r2SCAN run on IrCo5Ni intermetallic (I4mm), (100) face, 6.3 Å film finished: work function = 4.46 eV
PBEsol run on Ba2Hf2ZrO8 (barium hafnium zirconium oxide) (C2/m) finished: shear modulus (Hill average) = 42.30 GPa, Young's modulus (Hill average) = 112.8 GPa, energy of mixing from Ba2Hf3O8 and Ba2Zr3O8 in the C2/m structure = 3.985 meV/atom, Poisson's ratio (Hill average) = 0.333, longitudinal speed of sound in a polycrystal = 5.003 km/s, transverse speed of sound in a polycrystal = 2.504 km/s
r2SCAN run on (101)-oriented silver difluoride surface (I4/mcm), 11.1 Å film finished: mean distance to the nearest neighbour = 2.030 Å, distance between the film's outermost nuclei = 10.64 Å, shortest distance between two atoms = 1.972 Å
r2SCAN run on Lu2SnCl2 (lutetium tin chloride) (P-3m1), freestanding sheet, 2 layers finished: density of states within about 0.2 eV of the Fermi level = 0.176 states/eV per atom
r2SCAN run on Ti5TaRu6 intermetallic (Immm) (remark: doubtful: the average over energy may be far from the value at the Fermi level itself, and can even change the other way) finished: density of states within about 0.4 eV of the Fermi level = 0.387 states/eV per atom
r2SCAN run on Mg4SnSb (magnesium tin antimonide) (P4/mmm), (101) face, 11.8 Å film finished: surface energy = 0.51 J/m2
PET-OMAD-S (machine-learned potential) run on Be1 Cd2 Se1 Te3 Zn1 (Cm) finished: energy of formation = -0.39 eV/atom
HSE06 run on HfTiGe (hafnium titanium germanide) (I4/mmm), (001) face, 14.7 Å film finished: density of states within about 0.2 eV of the Fermi level = 0.619 states/eV per atom
HSE06 run on Li2Ga22Ge3 (P1), far pair (remark: doubtful: it includes the strain energy of another functional's geometry) finished: interaction energy of the pair (negative for attraction) = -0.371 eV
r2SCAN run on Ca2NiAgC (P4/mmm), Li substituting for Ni, 12.5% Li finished: density of states within about 0.4 eV of the Fermi level = 0.350 states/eV per atom
HSE06 run on Hf7TiC8 (C2/m) finished: density of states within about 0.4 eV of the Fermi level = 0.099 states/eV per atom
PBEsol run on Zr2Co2Sn intermetallic (P4/mbm) finished: lowest optical phonon at the zone centre (negative if imaginary) = 96.54 cm⁻¹
r2SCAN run on (11-20)-oriented wurtzite aluminium phosphide surface (P63mc), 15.4 Å film finished: mean distance to the nearest neighbour = 2.340 Å, distance between the film's outermost nuclei = 13.81 Å, shortest distance between two atoms = 2.289 Å
r2SCAN run on Ti2NbSb (titanium niobium antimonide) (P4/mmm), (110) face, 9.7 Å film finished: mean distance to the nearest neighbour = 2.767 Å, distance between the film's outermost nuclei = 8.143 Å, shortest distance between two atoms = 2.716 Å
r²SCAN+rVV10 run on La2CoGe2 (C2/m), neutral La vacancy (11-fold site), 30-atom cell finished: density of states within about 0.4 eV of the Fermi level = 0.768 states/eV per atom
r²SCAN+rVV10 run on Fe2Co2PtNi (P3m1), neutral Co-on-Pt antisite, 36-atom cell finished: density of states within about 0.4 eV of the Fermi level = 0.600 states/eV per atom, spin polarisation near the Fermi level = -58.15 %, net spin moment of the cell = 65.18 μB, largest spin moment on one atom = 3.122 μB